Calculated properties

SevenNet-0 (machine-learned potential) gives CaMnSe2 (I41/amd) an E_form of -1.18 eV per atom.
GGA-PBEsol gives rutile WO2 (P42/mnm) an E_form of -1.98 eV per atom. Experiment gives WO2 (P21/c) a formation enthalpy of -563 kJ/mol (298 K).
GGA-PBE gives ordered InP0.5As0.25Sb0.25 (#115) an E_form of -0.19 eV per atom.
SevenNet-0 (machine-learned potential) predicts that Al2 Ga1 O6 Sc1 (#146) has an E_form of -2.84 eV per atom.
LDA predicts that O2 Sn1 Zn1 (#99) has an E_form of -1.38 eV per atom.
PET-OMat-S (machine-learned potential) gives magnesium monosulfide (MgS) (#186) an E_form of -1.42 eV per atom. Experiment gives MgS (Fm-3m) a formation enthalpy of -346 kJ/mol, or -1.793 eV/atom (298.15 K).
LDA gives ordered Si0.5Sn0.5 (#119) an E_form of 0.28 eV per atom.
PBE+D3(BJ) gives Ag1 Cu1 In2 Se4 (#82) (remark: doubtful: it includes the strain energy of another functional's geometry) an E_form of -0.36 eV per atom.
GGA-PBEsol gives ordered Zr0.5Ti0.5Ge (#59) an E_form of -0.61 eV per atom.
PET-OMat-S (machine-learned potential) gives GaAl2P2As (Imm2) an E_form of -0.52 eV per atom.
LDA gives Al1 Ge2 Sb1 Te5 (#156) an E_form of -0.17 eV per atom.
MACE-MPA-0 (machine-learned potential) predicts that Al1 Ga1 N1 Sb1 (#25) (remark: doubtful: it relaxed to a cell whose proportions differ from the given one's by over 8%) has an E_form of -0.28 eV per atom.
GGA-PBEsol predicts that lanthanum orthoniobate (LaNbO4) (#4) has an E_form of -3.18 eV per atom.
PET-OMAD-S (machine-learned potential) gives ordered HgZnPBr0.5Cl0.5 (#156) an E_form of -0.30 eV per atom.
PW91 predicts that ordered Ga0.5Al0.5N (#156) (remark: doubtful: it includes the strain energy of another functional's geometry) has an E_form of -0.98 eV per atom.
GGA-PBE predicts that Ba1 Li2 O5 Y1 (#123) has an E_form of -2.00 eV per atom.
MACE-MPA-0 (machine-learned potential) gives Hf1 O6 Ru1 Sr2 (#123) an E_form of -2.71 eV per atom.
MACE-MPA-0 (machine-learned potential) predicts that ordered KTa0.5Nb0.5O3 (#38) has an E_form of -2.71 eV per atom.
MACE-MPA-0 (machine-learned potential) predicts that Mg1 O4 Sc2 (#139) has an E_form of -2.99 eV per atom.
r2SCAN+rVV10 gives ordered GaTe0.5Se0.5 (#187) (P-6m2-type order, 5% pairs of dissimilar atoms) (remark: doubtful: it includes the strain energy of another functional's geometry) an E_form of -0.51 eV per atom.
SCAN gives Bi2 Se4 Sn1 (#119) (remark: doubtful: it includes the strain energy of another functional's geometry) an E_form of -0.24 eV per atom.
GGA-PBE gives HfTaSe2Te2 (Cm) (remark: doubtful: it includes the strain energy of another functional's geometry) an E_form of -0.75 eV per atom.
MS2 gives Mg14 Sn1 Zr1 (#38) (remark: doubtful: it includes the strain energy of another functional's geometry) an E_form of -0.03 eV per atom.
r2SCAN+rVV10 gives C-type lutetium disilicate an E_form of -3.54 eV per atom.